Computed values

Task: estimate the r2SCAN result for Ag3Ca5 (space group I4/mcm).
Answer: D_calc 3.69 g/cc, energy above the convex hull of competing phases -6 meV/atom, cohesive energy 2.64 eV atom⁻¹ and D(EF) 0.64 per eV per atom

Q: What does r2SCAN give for CdO5Zn4 (space group I-4m2)?
A: The D_calc is 5.99 g/cc, the energy above the convex hull of competing phases is 38 meV/atom and the cohesive energy is 3.64 eV atom⁻¹.

Q: What does LDA give for LiSe2Ti (space group P-3m1)?
A: The D_calc is 5.19 g/cc, the energy above the convex hull of competing phases is -7 meV/atom and the D(EF) is 0.57 per eV per atom.

Task: estimate the r²SCAN+D4 result for β-arsenic tritelluride (space group R-3m).
Answer: D_calc 6.20 g/cc and energy above the convex hull of competing phases 19 meV/atom
Measurements on As2Te3 (monoclinic, C2/m) find a density of 6.25 g/cm³.

Task: estimate the r²SCAN+rVV10 result for CdMg3O4 (space group Pmn21).
Answer: D_calc 4.07 g/cc, energy above the convex hull of competing phases 130 meV/atom and cohesive energy 4.74 eV atom⁻¹

Task: estimate the r²SCAN+rVV10 result for CaClO2Sb (space group Cmcm).
Answer: D_calc 4.52 g/cc, energy above the convex hull of competing phases -43 meV/atom and cohesive energy 4.75 eV atom⁻¹

Task: estimate the r2SCAN result for η-OTi3Zn3.
Answer: D_calc 6.38 g/cc, energy above the convex hull of competing phases -14 meV/atom, cohesive energy 4.08 eV atom⁻¹ and D(EF) 0.63 per eV per atom

Q: What does r²SCAN+U give for Lu2O7V2 (space group P-1)?
A: The D_calc is 6.10 g/cc and the energy above the convex hull of competing phases is 58 meV/atom.

Q: What does r²SCAN+rVV10 give for Ca2HgS4Zn (space group I-42m)?
A: The D_calc is 3.76 g/cc, the energy above the convex hull of competing phases is 241 meV/atom and the cohesive energy is 3.70 eV atom⁻¹.

Task: estimate the r²SCAN+U result for NdO3V (space group P21/m).
Answer: D_calc 6.79 g/cc and energy above the convex hull of competing phases -106 meV/atom
Measurements on NdO3V (perovskite, Pnma) find a density of 6.868 g/cm³ (from unit-cell volume).

Q: What does r²SCAN+U give for O14P4V3 (space group P21/c)?
A: The D_calc is 3.35 g/cc, the energy above the convex hull of competing phases is 27 meV/atom and the D(EF) is 0.48 per eV per atom.

Task: estimate the r2SCAN result for MgAg2In (space group Fm-3m).
Answer: D_calc 7.87 g/cc, energy above the convex hull of competing phases -9 meV/atom, cohesive energy 2.62 eV atom⁻¹ and D(EF) 0.20 per eV per atom

Q: What does r2SCAN give for Sn2TeS (space group P21/m)?
A: The D_calc is 5.66 g/cc, the energy above the convex hull of competing phases is 40 meV/atom and the cohesive energy is 3.27 eV atom⁻¹.

Task: estimate the r2SCAN result for ZrCu4Ag (space group F-43m).
Answer: D_calc 9.03 g/cc, energy above the convex hull of competing phases -23 meV/atom, cohesive energy 4.18 eV atom⁻¹ and D(EF) 0.61 per eV per atom

Q: What does r²SCAN+rVV10 give for Ag2Cl6Cr (space group P-1)?
A: The D_calc is 3.91 g/cc, the energy above the convex hull of competing phases is 33 meV/atom and the cohesive energy is 3.01 eV atom⁻¹.

Q: What does r²SCAN+U give for sillenite Bi25FeO40 (space group P23)?
A: The D_calc is 9.12 g/cc and the energy above the convex hull of competing phases is 12 meV/atom.

Q: What does vdW-DF-cx give for MgNi2Tb2 (space group P4/mbm)?
A: The D_calc is 7.82 g/cc, the energy above the convex hull of competing phases is -1 meV/atom and the D(EF) is 0.75 per eV per atom.

Q: What does r2SCAN give for α-NaFeO2-type HfN2Sr?
A: The D_calc is 8.56 g/cc, the energy above the convex hull of competing phases is 17 meV/atom and the cohesive energy is 6.03 eV atom⁻¹.

Task: estimate the r2SCAN result for Ir5Pt (space group P4/mmm).
Answer: D_calc 22.23 g/cc, energy above the convex hull of competing phases 30 meV/atom, cohesive energy 6.85 eV atom⁻¹ and D(EF) 1.02 per eV per atom

Task: estimate the r2SCAN result for Cd12Li3NaSr2 (space group P-6m2).
Answer: D_calc 6.01 g/cc, energy above the convex hull of competing phases 35 meV/atom, cohesive energy 1.47 eV atom⁻¹ and D(EF) 0.48 per eV per atom

Task: estimate the r2SCAN result for CsPbTl (space group Imma).
Answer: D_calc 7.93 g/cc, energy above the convex hull of competing phases 114 meV/atom, cohesive energy 2.02 eV atom⁻¹ and D(EF) 0.55 per eV per atom

Q: What does r2SCAN give for N3ZnZr4 (space group P63/mmc)?
A: The D_calc is 6.94 g/cc, the energy above the convex hull of competing phases is 61 meV/atom, the cohesive energy is 6.32 eV atom⁻¹ and the D(EF) is 0.41 per eV per atom.

Q: What does r²SCAN+rVV10 give for NiSc2Si (space group P21/m)?
A: The D_calc is 4.23 g/cc, the energy above the convex hull of competing phases is 40 meV/atom, the cohesive energy is 5.25 eV atom⁻¹ and the D(EF) is 0.19 per eV per atom.

Task: estimate the r2SCAN result for Cd2Pt3 (space group R32).
Answer: D_calc 13.52 g/cc, energy above the convex hull of competing phases 363 meV/atom, cohesive energy 3.81 eV atom⁻¹ and D(EF) 0.63 per eV per atom